First-principles data

According to rev-vdW-DF2, CCHC adsorbed on Rh(111) already carrying 13.9 O adatoms per square nanometre (1.01 nm² of surface per periodic cell) (remark: the surface itself rearranges; the layer rearranges into a higher form than its reference, and a lower one may exist; an adsorbed state may be short-lived) has a minimum bond length from adsorbed-species carbon to surface rhodium of 1.89 Å, an intra-adsorbate C–C bond length of 1.40 Å and an intramolecular C–H bond length of the adsorbed species of 1.09 Å.